r2SCAN with HSE06 band edges predicts that a MoB/In<sub>2</sub>AsP(001) stack (remark: this method failed its lab check) has an electron injection barrier of -0.02 eV and a hole injection barrier of 0.77 eV.
r2SCAN with HSE06 band edges gives a Ba/GaAs(110) stack (remark: this method failed a lab check: a barrier's change between two contacts on one III–V crystal; this method failed a lab check: a barrier's change between two nitrides or other such compounds on Si or Ge) an electron injection barrier of 0.64 eV and a hole injection barrier of 0.58 eV. Experimentally, Ba on GaAs has a Schottky barrier for electrons of 0.94 eV (single crystal, (110) face, n-type, clean surface, C/V).
r2SCAN+rVV10 predicts that the Cr<sub>3</sub>C<sub>2</sub>(100)/hexagonal Si<sub>3</sub>N<sub>4</sub>(10-10) interface (remark: this method failed a lab check: work of separation) has a W<sub>sep</sub> of 3.26 J m⁻².
r2SCAN+rVV10 with HSE06 band edges gives the GaAs(110)/CuInS<sub>2</sub>(110) heterointerface (remark: this method missed its lab check) a barrier height for electrons going from the substrate to the film of 0.71 eV.
DFT-r2SCAN predicts that the largely disordered NiZr/a-HfO<sub>2</sub> interface (remark: a learned potential made the glass) has an electrode work function (WF) after interface cleavage of 3.456 eV and an unrelaxed work of separation of 4.011 J m⁻².
DFT-r2SCAN predicts that the Fe<sub>3</sub>Ir/a-HfO<sub>2</sub> interface (remark: a learned potential made the glass; this method failed a lab check: effective work function on HfO₂) has an effective work function of the metal on the dielectric of 4.362 eV.
r2SCAN+rVV10 gives the NbAs<sub>2</sub>(20-1)/MgO(100) interface a shortest distance across the interface of 3.09 Å and an interface dipole (ID) of 0.83 eV.
r2SCAN+rVV10 with HSE06 band edges predicts that the GeS(100)/SiSe<sub>2</sub>(100) heterointerface has a barrier height for holes going from the film to the substrate of 1.14 eV and a barrier height for electrons going from the substrate to the film of 0.17 eV.
DFT-r2SCAN gives a Pt/BP(110) stack an interface energy per unit area of -0.01 J m⁻².
r2SCAN+rVV10 gives Al(111) on OsB2(110) (ruthenium diboride structure) an interfacial distance of 1.81 Å.
r2SCAN+rVV10 with HSE06 band edges gives monolayer GaTe on Pt(111) (remark: this method failed a lab check: a barrier's change between two contacts, against spectra) an electron injection barrier of 0.946 eV and a hole injection barrier of 1.176 eV.
DFT-r2SCAN predicts that a TaGe<sub>2</sub>/ZnTe(110) stack has an interface energy per unit area of 1.30 J m⁻².